Calculated properties

Task: estimate the r²SCAN+rVV10 result for CaLa5P6 (C2/m).
Answer: first-neighbor distance r(La–P) 2.99 Å and first-neighbor distance r(Ca–P) 3.03 Å

Task: estimate the DFT (r2SCAN) result for LaAlUO6 (P-31c).
Answer: first-neighbor distance r(Al–O) 1.93 Å, first-neighbor distance r(U–O) 2.08 Å and first-neighbor distance r(La–O) 2.46 Å

Task: estimate the DFT (r2SCAN) result for Ti4Ru3Cu (Pmmm).
Answer: first-neighbor distance r(Ti–Ru) 2.64 Å and first-neighbor distance r(Ti–Cu) 2.65 Å

Task: estimate the DFT (r2SCAN) result for BaIrZn2In (P4/mmm).
Answer: first-neighbor distance r(Ir–Zn) 2.47 Å, first-neighbor distance r(Ir–In) 2.54 Å and first-neighbor distance r(Ba–In) 3.50 Å

Q: What does DFT (r2SCAN) give for MnGaAl (P42/mmc)?
A: The first-neighbor distance r(Mn–Al) is 2.52 Å and the first-neighbor distance r(Mn–Ga) is 2.52 Å.

Q: What does r²SCAN+rVV10 give for C16H6F10N2 (P-1)?
A: The first-neighbor distance r(C–H) is 1.09 Å, the first-neighbor distance r(C–N) is 1.28 Å and the first-neighbor distance r(C–F) is 1.33 Å.

Q: What does DFT (r2SCAN) give for Sr4Mg3Ir2 (C2/m)?
A: The first-neighbor distance r(Mg–Ir) is 2.66 Å and the first-neighbor distance r(Sr–Ir) is 3.07 Å.

Q: What does r²SCAN+rVV10 give for CsAgZn2Cl6 (C2/c)?
A: The first-neighbor distance r(Zn–Cl) is 2.21 Å, the first-neighbor distance r(Ag–Cl) is 2.72 Å and the first-neighbor distance r(Cs–Cl) is 3.40 Å.

Task: estimate the DFT (r2SCAN) result for CdCm6Si2S14 (P3).
Answer: first-neighbor distance r(Si–S) 2.09 Å, first-neighbor distance r(Cd–S) 2.66 Å and Cm–S nearest-neighbor distance 2.84 Å

Q: What does r²SCAN+U give for BiNiO3 (P21/m)?
A: The first-neighbor distance r(Ni–O) is 2.04 Å and the first-neighbor distance r(Bi–O) is 2.09 Å.

Task: estimate the DFT (r2SCAN) result for Pd7Sb3 (C2/m).
Answer: first-neighbor distance r(Pd–Sb) 2.63 Å

Task: estimate the DFT (r2SCAN) result for La3Ru2Cu (P4/mmm).
Answer: first-neighbor distance r(La–Ru) 3.01 Å and first-neighbor distance r(La–Cu) 3.19 Å

Task: estimate the DFT (r2SCAN) result for Zr6MoIr5 (Cmmm).
Answer: first-neighbor distance r(Zr–Ir) 2.84 Å and first-neighbor distance r(Zr–Mo) 2.85 Å

Q: What does DFT (r2SCAN) give for Zr2Fe (C2/m)?
A: The first-neighbor distance r(Zr–Fe) is 2.58 Å.

Q: What does r²SCAN+rVV10 give for C13H14Br2Ti (C2/c)?
A: The first-neighbor distance r(C–H) is 1.08 Å, the distance between nearest carbon atoms is 1.40 Å, the first-neighbor distance r(Ti–C) is 2.33 Å and the first-neighbor distance r(Ti–Br) is 2.51 Å.

Q: What does r²SCAN+rVV10 give for Sc4GeCl6 (Pbam)?
A: The first-neighbor distance r(Sc–Ge) is 2.54 Å and the first-neighbor distance r(Sc–Cl) is 2.59 Å.

Task: estimate the r²SCAN+rVV10 result for Na2Pb3HfSe6 (C2/m).
Answer: first-neighbor distance r(Hf–Se) 2.69 Å, first-neighbor distance r(Na–Se) 2.95 Å and first-neighbor distance r(Pb–Se) 2.95 Å

Q: What does DFT (r2SCAN) give for Nb4WRh (P2/m)?
A: The first-neighbor distance r(Nb–W) is 2.76 Å, the distance between nearest niobium atoms is 2.78 Å and the first-neighbor distance r(Nb–Rh) is 2.78 Å.

Task: estimate the DFT (r2SCAN) result for Y4Ni2InGe4 (C2/m).
Answer: first-neighbor distance r(Ni–Ge) 2.37 Å, first-neighbor distance r(In–Ge) 2.86 Å and first-neighbor distance r(Y–Ge) 2.91 Å

Task: estimate the DFT (r2SCAN) result for Sr3Pd2Al (P21/c).
Answer: first-neighbor distance r(Pd–Al) 2.50 Å and first-neighbor distance r(Sr–Pd) 3.06 Å

Task: estimate the r²SCAN+rVV10 result for Tl2U2TiSe6 (C2/m).
Answer: first-neighbor distance r(Ti–Se) 2.66 Å, first-neighbor distance r(U–Se) 2.86 Å and first-neighbor distance r(Tl–Se) 3.25 Å

Q: What does r²SCAN+rVV10 give for Cs2NaLiTe2 (Ibam)?
A: The first-neighbor distance r(Li–Te) is 2.93 Å, the first-neighbor distance r(Na–Te) is 3.10 Å and the first-neighbor distance r(Cs–Te) is 3.79 Å.

Task: estimate the r²SCAN+rVV10 result for Rb3AgHg2Cl8 (P-3m1).
Answer: first-neighbor distance r(Hg–Cl) 2.39 Å, first-neighbor distance r(Ag–Cl) 2.66 Å and first-neighbor distance r(Rb–Cl) 3.11 Å

Q: What does DFT (r2SCAN) give for CaMgAg2 (P4/mmm)?
A: The first-neighbor distance r(Mg–Ag) is 2.89 Å and the first-neighbor distance r(Ca–Ag) is 3.19 Å.